Simulation summary

| Compound | Case | Theory | Remark | Energy change upon passivation, with atoms supplied by or released as N2 molecules and the Fermi energy at the center of the In0.5Ga0.5As bandgap (negative when exothermic) [eV] | Passivation reaction energy (negative if exothermic) from NH3, releasing 3/2 H2, Fermi level at mid-gap of In0.5Ga0.5As [eV] |
|---|---|---|---|---|---|
| O vacancy with extra N near the As-terminated In0.5Ga0.5As(001)/Al2O3 interface | 1.0 Å inside the amorphous Al2O3 layer from interface 1, the top As-terminated (001) In0.5Ga0.5As face | r²SCAN | one site in one model; includes a wider rearrangement of the stack; not checked against measurements | -1.28 | -0.29 |